Simulation summary

Calculations on H_O (one H on an O site) in amorphous In-Si-Zn oxide with In:Si:Zn = 3:1:2 with HSE06 (relaxed in HSE06) (remark: a learned potential made the glass; not checked against measurements; leaves out levels buried in the valence band; some of its traps are shallow in r2SCAN, and may ionise in a larger cell) yield an inter-site standard deviation of the occupied defect-state Kohn-Sham eigenvalue, charge -1 of 0.29 eV.